[r2SCAN+rVV10 with HSE06 band edges] Fm-3m Al(111) on P63/mmc SrIn2P2(0001) (remark: this method failed a lab check: a barrier's change between two metals on one substrate): n-type SBH = 0.872 eV, p-type SBH = 0.130 eV
[r2SCAN+rVV10] P21/c MoO2(10-1) on C2/m Hf2Te(100): work of separation (WoS) = 2.35 J m⁻², shortest film–substrate distance = 2.02 Å, ΔΦ (film relative to the substrate) = 2.00 eV
[r²SCAN] HfSi on Si(111): interfacial energy = 0.960 J m⁻²
[r2SCAN+rVV10] TmN(100) grown on RuGe(100): work of separation (WoS) = 2.37 J m⁻², shortest film–substrate distance = 2.11 Å, potential step due to the interface dipole = -1.45 eV
[r2SCAN+rVV10] MoSe2(0001) grown on cubic CdSe(111)A: work of separation (WoS) = 0.339 J m⁻², shortest film–substrate distance = 3.21 Å, potential step due to the interface dipole = -0.219 eV
[a dielectric-dependent hybrid + SOC] junction between Sr0.5Ca0.5HfO3 and SrTiO3 on a (001) CaZrO3 substrate: valence-band edge of the first layer above that of the second layer = -0.764 eV, computed E_g(first layer) = 6.48 eV, computed E_g(second layer) = 3.34 eV
[r2SCAN+rVV10 with HSE06 band edges] Ca(110)/BaNiO3(10-10) interface (remark: this method failed a lab check: a barrier's change between two metals on one substrate): n-type SBH = 0.625 eV, p-type SBH = 2.57 eV
[r2SCAN+rVV10] Sb2TeSe2(0001) grown on InP(111)B: work of separation (WoS) = 0.413 J m⁻², shortest film–substrate distance = 3.20 Å, potential step due to the interface dipole = -0.587 eV
[r2SCAN+rVV10] Au(111) on Li2O(111) (antifluorite structure): interfacial distance = 2.51 Å
[r2SCAN+rVV10] NiB(010) grown on TaN(10-10) (P-62m), lattice match 3: work of separation (WoS) = 3.45 J m⁻², shortest film–substrate distance = 2.01 Å, ΔΦ (film relative to the substrate) = 0.525 eV
[r2SCAN+rVV10] ZnSiN2(010) grown on SrMg2N2(10-11): work of separation (WoS) = 1.75 J m⁻², shortest film–substrate distance = 1.78 Å, potential step due to the interface dipole = 3.24 eV
[r2SCAN+rVV10] ScS(100) grown on BaSiO3(001): shortest film–substrate distance = 2.11 Å, potential step due to the interface dipole = 1.87 eV
[r2SCAN+rVV10] cubic TaN(100) grown on PrMg2(111), lattice match 2: work of separation (WoS) = 2.18 J m⁻², shortest film–substrate distance = 2.24 Å, ΔΦ (film relative to the substrate) = -0.229 eV
[r2SCAN+rVV10 with HSE06 band edges] LaSF(101)/SrTiO3(100) junction, lattice match 2: valence-band edge of the film above that of the substrate = 0.773 eV, conduction-band edge of the film above that of the substrate = -0.209 eV
[r2SCAN+rVV10 with HSE06 band edges] Ag(111)/GaAs(111)B interface, lattice match 3 (remark: this method failed a lab check: a barrier's change between two metals on one substrate): n-type SBH = 0.761 eV, p-type SBH = 0.545 eV; vs expt.: Ag on GaAs: Schottky barrier for electrons 0.88 eV ((110) face, 300 K, n-type, AC surface, C-V), Schottky barrier for holes 0.63 eV (300 K, typical value, clean interface, zero field)
[r2SCAN+rVV10 with HSE06 band edges] Cu(110)/Mg3BN3(10-12) interface (remark: this method failed a lab check: a barrier's change between two metals on one substrate): n-type SBH = 0.846 eV, p-type SBH = 1.73 eV